{"compound": "monoclinic ordered Sc2Te2.5S0.5", "space_group": "#12", "system": "T/K = 600", "method": "r2SCAN+rVV10", "median group speed of heat-carrying modes in the direction of best heat conduction [km s⁻¹]": 1.3, "median lifetime of heat-carrying phonons along the direction of highest thermal conductivity [ps]": 5.8}
{"compound": "GaVO4", "space_group": "Cmcm", "system": "electrons", "method": "r2SCAN with spin–orbit coupling", "Seebeck coefficient S at T = 300 K and doping concentration 1e+18 cm⁻³ [μV K⁻¹]": -802, "Seebeck coefficient S at T = 300 K and doping concentration 1e+19 cm⁻³ [μV K⁻¹]": -604, "Seebeck coefficient S at T = 300 K and doping concentration 1e+20 cm⁻³ [μV K⁻¹]": -407, "Seebeck coefficient S at T = 300 K and doping concentration 1e+21 cm⁻³ [μV K⁻¹]": -224}
{"compound": "monoclinic SrBiCuSe3", "space_group": "#11", "method": "r2SCAN+rVV10", "root-mean-square displacement of Sr along one axis at 298 K [Å]": 0.109, "root-mean-square displacement of Bi along one axis at 298 K [Å]": 0.108, "root-mean-square displacement of Cu along one axis at 298 K [Å]": 0.144, "root-mean-square displacement of Se along one axis at 298 K [Å]": 0.105}
{"compound": "orthorhombic ZnInCrSe4", "space_group": "#74", "system": "T/K = 600", "method": "r2SCAN", "frequency at 50% cumulative lattice thermal conductivity for 100 nm grains [cm⁻¹]": 43, "frequency at 90% cumulative lattice thermal conductivity for 100 nm grains [cm⁻¹]": 130}
{"compound": "triclinic C7H10O5", "space_group": "#1", "method": "r2SCAN+rVV10", "remark": "without LO-TO splitting", "maximum zone-center phonon frequency (no LO-TO splitting) [cm⁻¹]": 3232}
{"compound": "tetragonal SrLa2Ag3", "space_group": "#123", "method": "r2SCAN", "temperature coefficient of resistance (TCR) at 300 K [% per K]": 0.34, "electrical resistivity at 77 K [micro-ohm cm]": 8.7, "resistivity of a 8 nm nanowire along the most favorable of the three axes at 300 K [micro-ohm cm]": 39, "300 K current-weighted mean free path of conduction electrons [nm]": 3.9, "Drude momentum relaxation time at 300 K [fs]": 7.0, "electronic thermal conductivity from the Wiedemann–Franz law at 300 K [W/m·K]": 19}
{"compound": "MgNiO2", "space_group": "P4/mmm", "system": "at 300 K", "method": "r2SCAN+U", "upper cut-off frequency enclosing 50% of the integrated spectral thermal conductivity κ(ω) [cm⁻¹]": 88, "upper cut-off frequency enclosing 90% of the integrated spectral thermal conductivity κ(ω) [cm⁻¹]": 317}
{"compound": "Y3In3HfSe8", "space_group": "R-3m", "system": "electrons", "method": "HSE06 with spin–orbit coupling", "max. power factor/τ (T = 300 K) [×10¹⁰ W/(m K² s)]": 6.1, "max. power factor/τ (T = 600 K) [×10¹⁰ W/(m K² s)]": 13, "max. power factor/τ (T = 900 K) [×10¹⁰ W/(m K² s)]": 19}